Computed values

KO8 (I4mm, No. 107) by HISS -> mean atomic volume 15 Å^3/atom
NaLi3Be2S4 (Cm, No. 8), under 2 GPa pressure by hybrid DFT (HSE06) -> mean atomic volume 15 Å^3/atom
BaSr4N2S2 (C2/m) by DFT (r2SCAN) (remark: doubtful) -> mean clamped-ion dielectric constant 5.306, n_avg (long-wavelength limit, mean over directions) 2.304
ZrNbCN (P4/mmm, No. 123) by DFT (r2SCAN) -> a-axis length 3.194 Å, cell length c 4.587 Å, mass per unit volume 7.455 g/cc, average distance from each atom to its closest neighbor 2.259 Å